Computed values

Within r2SCAN+rVV10, an α-In2Se3-type monolayer of Ga2S2Se (S-Ga-S-Ga-Se from the bottom) (the polar form is the one with its fourfold metal below, uniform polarization reversal at fixed lattice, at the transition state) (remark: not checked against measurements) is found to have a min. Ga-S bond length (Ga CN 6) of 2.25 Å, a maximum Ga–S bond length for Ga with coordination number 6 of 3.20 Å, a d(Ga–S) for 4-fold coordinated Ga of 2.19 Å, a min. Ga-Se bond length (Ga CN 4) of 2.41 Å and a maximum Ga–Se bond length for Ga with coordination number 4 of 2.44 Å.